Crystal & Case & Functional & Remark & Result \\
\hline
pristine Ru(0001) slab & gain peak (mostly the umbrella of CH3 bonded to N) in the infrared difference spectrum (after less before, reacting groups only, field normal to the surface, 20 cm-1 line width) of the step NMe2* → NMe* + CH3* (earlier: NMe2 is adsorbed alone), lateral cell size 1.0 nm² & r2SCAN+rVV10 & such values missed their lab check in r2SCAN+rVV10; the product may have lower forms & harmonic frequency 1403 cm-1 \\
amorphous InGaZnO₄ surface carrying 6.9 × 10¹⁴ OH/cm² & band of the torsion of OH bonded to Ga (one mode per cell) at the reacting site before the step O-HfCl3* + H2O → O-HfCl2(OH)* + HCl (earlier: HfCl4 binds at O-H and loses Cl as HCl), lateral cell size 1.2 nm² & r2SCAN+rVV10 & such values missed their lab check in r2SCAN+rVV10; one small patch, and a learned potential made the glass; other bonds also changed, which the equation doesn't show & harmonic frequency 579 cm-1; harmonic vibrational frequency upon H-to-D isotopic substitution 423 cm-1 \\
zinc blende Si₀.₅Ge₀.₅ & Sb–O defect pair (Sb(Si)–Oᵢ), an ordered alloy, charge -1, Cs symmetry, local vibrational mode: the 5th highest of 8, mostly of atoms other than the defect's O & r2SCAN & - & harmonic vibrational frequency 428 cm-1 \\
pristine Rh(111) slab & gain peak (mostly the symmetric N-H stretch of NH2 bonded to two Rh) in the infrared difference spectrum (after less before, reacting groups only, field normal to the surface, 20 cm-1 line width) of the step N2H4 → NH2* + NH2* (N2H4 dissociates at its N-N bond), lateral cell size 1.0 nm² & r2SCAN+rVV10 & such values missed their lab check in r2SCAN+rVV10; the product may have lower forms & harmonic frequency 3399 cm-1 \\